{"formula": "amorphous In-Ga-O with In:Ga = 1:5", "case": "O atom (bonded to 1 In and 2 Ga at 1.87 to 2.08 Å), pristine, quenched model 6", "xc": "LAK on r2SCAN geometries", "remark": "such values missed their lab check; a learned potential made the glass", "¹⁷O C_Q [MHz]": 4.38}